Simulation summary

EAM (force field) predicts that Ti3Mo3Al2 intermetallic (R32, no. 155) has a bulk modulus K of 145 GPa.
PBEsol gives a neutral gallium monovacancy in La2Ga2Sn intermetallic (P4/mbm, no. 127) (30 atoms per supercell) a DOS near EF (about ±0.4 eV) of 0.666 states/eV per atom.
LDA gives a (100) slab of barium uranium telluride (BaUTe4) (C2/m, no. 12) (18.4-Å-thick slab) a net magnetization of 0.37 μ_B/atom.
HSE06 predicts that magnesium beryllium carbide (MgBeC) (F-43m, no. 216) has a reciprocal of the direction-averaged inverse hole effective mass of 0.399 m₀ and an energy of mixing ΔE_mix (reference states: Mg2C and Be2C, both in space group Fm-3m) of 254.1 meV/atom.
HSE06 predicts that a (100) slab of Au2Ag3 intermetallic (Fdd2, no. 43) (9.7-Å-thick slab) (remark: doubtful: it includes the strain energy of another functional's geometry) has a γ_surf of 0.66 J/m2.
HSE06 predicts that a neutral aluminum monovacancy (site 1 of 2) in scandium gallium aluminum nitride (Sc2GaAl2N5) (R3m, no. 160) (40 atoms per supercell) (remark: doubtful) has a cell spin magnetic moment of 0.500 Bohr magnetons and a highest spin magnetic moment among all atomic sites of 0.378 Bohr magnetons.
HSE06 predicts that a (110) slab of Sc2RuCo intermetallic (P4/mmm, no. 123) (11.1-Å-thick slab) has a theoretical bandgap of 0.00 eV.
r²SCAN gives a neutral phosphorus monovacancy in scandium phosphide (Sc3P) (Pnma, no. 62) (scandium-rich, 32 atoms/cell) a ΔEf of 0.82 eV.
PET-OMat-S (machine-learned potential) predicts that Ti4FePd3 intermetallic (P4/mmm, no. 123) (remark: without LO-TO splitting) has an ω_max(Γ) of 293 cm⁻¹.
PBEsol predicts that YPdAu4 (R3m) has a DOS near EF (about ±0.4 eV) of 0.423 states/eV per atom.
r2SCAN+rVV10 gives Sc8Cu8PO15 (P3m1) a highest spin magnetic moment among all atomic sites of 0.215 Bohr magnetons.
optB88-vdW gives a neutral arsenic monovacancy in RhLaAsO (P4/nmm, no. 129) (32 atoms per supercell) a DOS near EF (about ±0.4 eV) of 0.363 states/eV per atom.
SevenNet-0 (machine-learned potential) predicts that MgCd4S3Se2 (Cm, no. 8) has a V/N of 27.1 A^3/atom.
HSE06 predicts that a (110) slab of nickel gallium silicide (Ni2GaSi) (P4/mmm, no. 123) (5.9-Å-thick slab) has a work function φ of 4.88 eV.
LDA predicts that Nb2VIr5 (Amm2) (remark: doubtful: it includes the strain energy of another functional's geometry) has an energy of mixing ΔE_mix (reference states: V3Ir5 and Nb3Ir5, both in space group Amm2) of -18.26 meV/atom.
HSE12 gives a neutral Sc vacancy in Sc6IrO12 (R-3) (38-atom cell) a theoretical widest band gap in the vicinity of the Fermi level of 1.715 eV, a theoretical occupied-unoccupied gap of 1.715 eV, a cell spin magnetic moment of 3 Bohr magnetons and a highest spin magnetic moment among all atomic sites of 1.084 Bohr magnetons.